DFT results

Crystal	Space group	experiment	Method	Result
Sc3ZrC2N2	P4/mmm	-	DFT-r2SCAN	theoretical density 4.74 g/cm^3; E_compound − E_competing phases 126 meV atom⁻¹; crystal binding energy relative to isolated atoms 6.69 eV/atom; total density of states (TDOS) at EF 0.29 per eV per atom
calcium pyroniobate	Cc	Ca2Nb2O7 (P21): density 4.39 g/cm³	DFT-r2SCAN	theoretical density 4.41 g/cm^3; E_compound − E_competing phases 38 meV atom⁻¹; crystal binding energy relative to isolated atoms 6.52 eV/atom
O6TeZr2	P21/c	-	r2SCAN+D4	theoretical density 5.95 g/cm^3; E_compound − E_competing phases 36 meV atom⁻¹
BCu3K4O5	Pmmn	-	r2SCAN+U	theoretical density 3.08 g/cm^3; E_compound − E_competing phases 46 meV atom⁻¹
Ge2In10SnTe19Tl2	C2	-	r2SCAN+rVV10	theoretical density 5.86 g/cm^3; E_compound − E_competing phases 33 meV atom⁻¹; crystal binding energy relative to isolated atoms 3.01 eV/atom
Cu3RbSc2Te5	Cmcm	-	DFT-r2SCAN	theoretical density 5.83 g/cm^3; E_compound − E_competing phases 31 meV atom⁻¹; crystal binding energy relative to isolated atoms 3.77 eV/atom
CdGeK2Se4	Pca21	-	r2SCAN+rVV10	theoretical density 4.09 g/cm^3; E_compound − E_competing phases 38 meV atom⁻¹; crystal binding energy relative to isolated atoms 3.18 eV/atom
Ac4La2O18ScY5	P21/c	-	DFT-r2SCAN	theoretical density 7.04 g/cm^3; E_compound − E_competing phases 17 meV atom⁻¹; crystal binding energy relative to isolated atoms 7.01 eV/atom